First-principles data

## the reaction SiF2CH3* → SiFCH3* + F* on Si-terminated NbSi2(10-12)
RPBE//rev-vdW-DF2 results
remark: not checked against measurements
ΔE_rxn (species adsorbed separately): 0.31 eV

## *SiBrCl → *SiCl + *Br on TaSi2(10-12) (Si-terminated)
optB88-vdW//rev-vdW-DF2 results
remark: not checked against measurements
ΔE_rxn (species adsorbed separately): -0.71 eV

## reaction Ti(CH3CH(CH3)O)4* + H* → Ti(CH3CH(CH3)O)3* + CH3CH(CH3)OH* on Al-terminated γ-TiAl(110)
r2SCAN+rVV10//rev-vdW-DF2 results
remark: this method puts whole depositions too far uphill; the slab's lower magnetic state isn't used
ΔE_rxn (species adsorbed separately): 1.54 eV

## reaction Ru(dmpd)* → Ru(CH3C(CH)CHC(CH2)CH3)* + H* on Ru(10-15), dmpd: 2,4-dimethylpentadienyl
optB88-vdW//rev-vdW-DF2 results
remark: this method puts whole depositions too far uphill
ΔE_rxn (species adsorbed separately): -0.36 eV

## the reaction Al(CH3)2ClI* → Al(CH3)ClI* + CH3* on Al-terminated θ-CuAl2(001)
optB88-vdW//rev-vdW-DF2 results
remark: this method puts whole depositions too far uphill
ΔE_rxn (species adsorbed separately): -0.27 eV

## the reaction Co(CH2CHCH2)* → Co* + CH2CHCH2* on Co/Si-terminated CoSi(100)
r2SCAN+rVV10//rev-vdW-DF2 results
remark: this method puts whole depositions too far uphill; the energy of spin polarization is rev-vdW-DF2's; the slab's lower magnetic state isn't used
ΔE_rxn (species adsorbed separately): 0.75 eV

## *Al(CH3CH(CH2)CH3)2 + *ScCl3 → *Al(CH3CH(CH2)CH3)2Cl + *ScCl2 step over the Al–Sc-terminated Al3Sc (111) facet
rev-vdW-DF2 results
remark: this method puts whole depositions too far uphill
ΔE_rxn (species adsorbed separately): 0.73 eV

## *CH4 → *CH3 + *H on the Al/Ir-terminated IrAl(110) facet
RPBE//rev-vdW-DF2 results
remark: not checked against measurements
ΔE_rxn (species adsorbed separately): 0.23 eV